First-principles data

crystal & symmetry & case & experiment & functional & result \\
\hline
cesium copper antimonide (Cs$_{2}$CuSb) & Cmcm, orthorhombic & - & - & HSEsol & calculated band gap 0.00 eV \\
Ca$_{3}$NP & Pm-3m, cubic & - & - & DFT-r2SCAN & shear modulus 58 GPa; Young's modulus 136 GPa \\
Ca2CuO3 & Pmmm & transition: Néel & Ca2CuO3 (Immm): Néel temperature = 8 K & PBE+U linear response, Monte Carlo & Néel temperature by linear response 156 K \\
sodium hexafluoroferrate (Na$_{3}$FeF$_{6}$) & R-3, rhombohedral & - & - & r²SCAN+U & magnetic moment 0.00 μB per atom \\
KBPO4F & Cc & - & - & DFT-HSE06 & calculated band gap 8.23 eV \\
intermetallic FeBe$_{3}$ & P6$_{3}$/mmc, hexagonal & - & - & DFT-PBE & density 4.09 g/cm³; energy above competing phases 41 meV/atom; cohesive energy 4.19 eV/atom; states at Fermi level 0.46 per eV per atom \\
Rb2TiI6 & P-3m1 & - & - & r²SCAN+rVV10 & volume 39.6 Å³ per atom \\
manganese chromium oxide (Mn$_{3}$CrO$_{6}$) & Ibca, orthorhombic & - & - & r²SCAN+U & density 4.98 g/cm³; energy above competing phases 40 meV/atom; states at Fermi level 0.03 per eV per atom \\
KF & Fm-3m & - & band gap = 10.9 eV (rocksalt, 80 K, direct, Γ15(3/2)-Γ1 interband threshold, optical absorption) & DFT-HSE06 & calculated band gap 8.26 eV \\
intermetallic Ti$_{4}$Fe$_{5}$Co$_{7}$ & P-43m, cubic & - & - & DFT-r2SCAN & calculated band gap 0.00 eV \\
ordered PtSb$_{1.25}$As$_{0.75}$ & R3, rhombohedral & - & - & DFT-r2SCAN & magnetic moment 0.00 μB per atom \\
intermetallic RhPtGa$_{2}$ & Fm-3m, cubic & - & - & DFT-PBE & volume 14.7 Å³ per atom \\
cesium protactinium selenide (CsPaSe$_{3}$) & R-3m, rhombohedral & - & - & DFT-HSE06 & calculated least direct gap 1.59 eV \\
K4Ag5O10 & P2/m & - & - & DFT-r2SCAN & volume 16.8 Å³ per atom \\
AsBeNaO$_{4}$ & Cc, monoclinic & - & - & DFT-r2SCAN & magnetic moment 0.00 μB per atom \\
zirconium tantalum nitride (ZrTaN) & P4/nmm, tetragonal & - & - & DFT-r2SCAN & density 10.95 g/cm³; cohesive energy 7.42 eV/atom; states at Fermi level 0.46 per eV per atom \\
cubic LiO$_{2}$Rh & - & - & - & DFT-r2SCAN & density 6.18 g/cm³; energy above competing phases 8 meV/atom; cohesive energy 4.59 eV/atom \\
BaCo(TeO3)2 & P21 & - & - & r²SCAN+U & density 5.48 g/cm³ \\
H3Si2BO4 & I41 & - & - & DFT-PBE & magnetic moment 0.00 μB per atom \\
thallium oxyfluoride (TlOF) & Pmn2$_{1}$, orthorhombic & - & - & DFT-HSE06 & calculated band gap 0.82 eV \\
AgBSe$_{4}$Tl$_{2}$ & P-1, triclinic & - & - & r²SCAN+rVV10 & formation energy -0.25 eV per atom \\
barium hafnium rhenium oxide (Ba$_{2}$HfReO$_{6}$) & P4/mmm, tetragonal & - & - & DFT-r2SCAN & volume 14.0 Å³ per atom \\
hexagonal Na3P & P63/mmc & - & - & DD-r²SCANH & calculated band gap 1.60 eV \\
intermetallic MnBe$_{3}$ & P6$_{3}$/mmc, hexagonal & - & - & DFT-r2SCAN & density 3.78 g/cm³; energy above competing phases 73 meV/atom; cohesive energy 3.76 eV/atom; states at Fermi level 0.29 per eV per atom \\
strontium manganese tin oxide (Sr$_{2}$MnSnO$_{6}$) & I4/m, tetragonal & - & - & DFT-r2SCAN & magnetic moment 0.00 μB per atom \\
BeNiO3 & P63/m & - & - & DFT-r2SCAN & formation energy -1.51 eV per atom \\
strontium vanadium oxide (Sr$_{3}$VO$_{5}$) & P4/mmm, tetragonal & - & - & r²SCAN+U+rVV10 & volume 14.0 Å³ per atom \\
LiCoP3O9 & P1 & ion: Li, by: vacancy, directions: 1 & - & a learned potential (on structures that it relaxed and DFT didn't) & migration barrier for Li by vacancies along the easiest path, by a learned potential 1.53 eV \\
titanium iron ruthenium germanide (Ti$_{3}$Fe$_{2}$RuGe$_{3}$) & Amm2, orthorhombic & - & - & DFT-r2SCAN & volume 14.3 Å³ per atom \\
beryllium nickel fluoride (BeNiF$_{5}$) & P1, triclinic & - & - & r²SCAN+U & largest atomic moment 1.65 μB; magnetisation 0.15 T; lead of parallel spins over the best other order 5 meV per magnetic atom \\
potassium manganese tin arsenide (K$_{2}$Mn$_{3}$SnAs$_{4}$) & Cm, monoclinic & - & - & DFT-HSE06 & calculated least direct gap 0.73 eV \\
MgZrF6 & Fm-3m & - & - & DFT-PBE & formation energy -3.69 eV per atom \\